Computed values

| Crystal | Space group | System | Method | Result |
|---|---|---|---|---|
| PdRuSi4 | R-3m, No. 166 | neutral Si vacancy defect (10-fold site), simulation box of 24 atoms | DFT (r2SCAN) | density of states within about 0.4 eV of the Fermi level 0.393 states/eV per atom |
| nickeline (NiAs) | P63/mmc | (11-20) surface, 5.5 Å film | DFT (PBE) | density of states within about 0.4 eV of the Fermi level 0.667 states/eV per atom |
| TiMo4 | Fmmm | - | DFT (PBE) | lattice constant a 3.157 Å; lattice constant b 4.515 Å; lattice constant c 22.26 Å; density 9.039 g/cm³; mean distance to the nearest neighbour 2.721 Å; shortest distance between two atoms 2.716 Å |
| Ga2MgP2 | P6_3/mmc, No. 194 | Y substituting for Mg, Y doping level: 12.5% | DFT (PBE) | lattice constant a 3.778 Å; lattice constant c 16.13 Å; mean distance from the doped site to its 6 nearest neighbours 2.816 Å; change in volume per atom 1.277 % |